First-principles data

r2SCAN predicts that a neutral In-site vacancy (site 2 of 2) in KYIn2I6 in R3 (cell size N_atoms = 30) has a total spin moment ms of the cell of 1 μB and a largest local spin magnetic moment μ_spin of 0.348 μB.

PBEsol gives a neutral Rh vacancy in a sheet of RhTeCl (36-atom cell) a total spin moment ms of the cell of 1 μB and a largest local spin magnetic moment μ_spin of 0.147 μB.

r2SCAN gives Pb substituting for Au in K3Au3As2 in R-3m (1 in 12) (remark: doubtful) a total spin moment ms of the cell of 0.333 μB and a largest local spin magnetic moment μ_spin of 0.097 μB.

r2SCAN+rVV10 gives Cr substituting for W in WTi2SiC4 in P3m1 (1 in 4) a total spin moment ms of the cell of 2.037 μB and a largest local spin magnetic moment μ_spin of 1.825 μB.

r2SCAN predicts that a vanadium atom occupying a Zn lattice site in B1 zinc oxide (3.7% V substitution) has a total spin moment ms of the cell of 2.926 μB and a largest local spin magnetic moment μ_spin of 2.354 μB.

rMS-RPBEl predicts that a Si atom occupying an Al lattice site in Ti2AgAl3 in R-3m (1 in every 12 substituted) (remark: doubtful) has a total spin moment ms of the cell of 5.503 μB.

v2-sregTM predicts that an Ag atom occupying a Ca lattice site in calcium tungstate in P2/c (1 in every 4 substituted) has a total spin moment ms of the cell of 0.999 μB and a largest local spin magnetic moment μ_spin of 0.445 μB.

rMS-RPBEl predicts that an As atom occupying a Mo lattice site in barium molybdate in C2/c (1 in every 4 substituted) has a total spin moment ms of the cell of 1 μB and a largest local spin magnetic moment μ_spin of 0.200 μB.

HSE06 gives a Zn atom occupying a Ga lattice site (6-fold site) in a sheet of gallium(III) sulfide (1 in every 16 substituted) (remark: doubtful) a total spin moment ms of the cell of 0.000 μB and a largest local spin magnetic moment μ_spin of 0.000 μB.

PBEsol predicts that an Ag atom occupying a Mg lattice site (site 1 of 2) in clinoenstatite-type magnesium metagermanate (1 in every 8 substituted) has a total spin moment ms of the cell of 1 μB and a largest local spin magnetic moment μ_spin of 0.467 μB.

r2SCAN predicts that a Ge atom occupying a Ni lattice site in ilmenite nickel(II) titanate (1 in every 8 substituted) (remark: not the ground state) has a total spin moment ms of the cell of 12 μB and a largest local spin magnetic moment μ_spin of 1.593 μB.

r2SCAN predicts that a Ba atom occupying a Rb lattice site in RbO3I in R3m (14.3% Ba substitution) (remark: doubtful) has a total spin moment ms of the cell of 0.329 μB and a largest local spin magnetic moment μ_spin of 0.025 μB.

r2SCAN predicts that an Ag atom occupying a Zr lattice site in zirconium dioxide in Pca21 (1 in every 8 substituted) has a total spin moment ms of the cell of 1 μB and a largest local spin magnetic moment μ_spin of 0.432 μB.

r2SCAN predicts that neutral H in an interstitial position in MgCdZn4Te6 in P1 (cell size N_atoms = 36) has a total spin moment ms of the cell of 1 μB and a largest local spin magnetic moment μ_spin of 0.142 μB.

PBEsol gives Cd substituting for Lu in M'-LuTaO4 in P2/c (1 in 4) a total spin moment ms of the cell of 0.995 μB and a largest local spin magnetic moment μ_spin of 0.121 μB.

r2SCAN+rVV10 predicts that a Sb atom occupying a S lattice site (site 3 of 5) in Sn4PtS10 in P-3m1 (1 in every 30 substituted) (remark: doubtful: the moment doesn't fit the electron count, so bands are partly filled on this k-mesh) has a total spin moment ms of the cell of 0.750 μB and a largest local spin magnetic moment μ_spin of 0.213 μB.